DFT results

Crystal & Symmetry & Method & Remark & Result \\
\hline
orthorhombic InPO4 & C2221 & PBEsol & doubtful & unit cell dimension a 6.848 Å \\
orthorhombic W3Zn2CdGe6 & Fmmm & r2SCAN & - & softest optical mode frequency at q = 0 (negative if unstable) -115.0 cm^-1 \\